At the optB88-vdW//rev-vdW-DF2 level, the reaction Cu(hfac)2* → Cu(hfac)* + hfac* on Al-terminated θ-CuAl2(001) precovered with 3.8 CH3 per nm² (1.83 nm² cell, hfac: hexafluoroacetylacetonate) (remark: the same calculation in rev-vdW-DF2 missed its lab check on clean surfaces' barriers; the saddle has no imaginary mode on a rigid slab; the surface itself rearranges; the search may have missed a lower arrangement of the layer; it binds differently on the clean surface) shows an energy of the transition state less that on the clean surface, both relative to the gas of 0.27 eV.
According to optB88-vdW//rev-vdW-DF2, N2H4* → NH2NH* + H* on Cp-precovered Ru(0001) (1.3 Cp/nm²) (A = 1.59 nm²) (remark: the same calculation in rev-vdW-DF2 missed its lab check on clean surfaces' barriers; the clean surface's cell may differ in width) has an energy of the transition state less that on the clean surface, both relative to the gas of 0.32 eV.
At the rev-vdW-DF2 level, NH3* + Cl* → NH2* + HCl* on Mo(110) (5.3 Cl/nm² precoverage) (A = 1.12 nm²) (remark: this method missed its lab check on clean surfaces' barriers; the clean surface's value is doubtful) shows an energy of the transition state less that on the clean surface, both relative to the gas of 0.52 eV.
According to rev-vdW-DF2, the bond-breaking step N2H4* → NH2NH* + hydrogen adatom on iridium (111) with a preadsorbed NH density of 7.8 nm⁻² (A = 1.03 nm²) (remark: this method missed its lab check on clean surfaces' barriers) has an energy of the transition state less that on the clean surface, both relative to the gas of 1.16 eV.
According to r2SCAN+rVV10//rev-vdW-DF2, the reaction Rh(acac)3* + O* → Rh(CH3C(O)CHC(CH2)O)(acac)2* + OH* on Rh(111) precovered with 5.1 O per nm² (1.57 nm² cell, acac: acetylacetonate) (remark: the same calculation in rev-vdW-DF2 missed its lab check on clean surfaces' barriers; the slab's lower magnetic state isn't used; the clean surface's cell may differ in width) has an energy of the transition state less that on the clean surface, both relative to the gas of 1.57 eV.
At the optB88-vdW//rev-vdW-DF2 level, SiH2Cl2* dissociation to SiH2Cl* + Cl* over Br-precovered (8.8 nm⁻²), Si-terminated C54-TiSi2(111) (A = 1.36 nm²) (remark: the same calculation in rev-vdW-DF2 missed its lab check on clean surfaces' barriers; the layer has a lower arrangement that the search missed; the surface itself rearranges; counts from the reactant's rearranged layer; the top may be too high, as its layer is in a higher form than the reactant's; the search may have missed a lower arrangement of the layer; may include a further rebuilding of the surface; the layer is metastable; only an estimate, as no saddle converged; it binds differently on the clean surface; the clean surface's value is doubtful) shows an energy of the transition state less that on the clean surface, both relative to the gas of 2.82 eV.
At the rev-vdW-DF2 level, the reaction Ni(CO)4* → Ni(CO)3* + CO* on Al/Ni-terminated NiAl(110) precovered with 3.2 CH3 per nm² (0.94 nm² cell) (remark: this method missed its lab check on clean surfaces' barriers; it binds differently on the clean surface) shows an energy of the transition state less that on the clean surface, both relative to the gas of -1.41 eV.
According to rev-vdW-DF2, the reaction Ir(EtCp)(cod)* → Ir(cyclo[CH2CH2CHCHCH2CHCHCH])(EtCp)* + H* on Al/Ir-terminated IrAl(110) precovered with 4.5 Al per nm² (1.79 nm² cell, cod: 1,5-cyclooctadiene) (remark: this method missed its lab check on clean surfaces' barriers; it binds differently on the clean surface) has an energy of the transition state less that on the clean surface, both relative to the gas of -1.43 eV.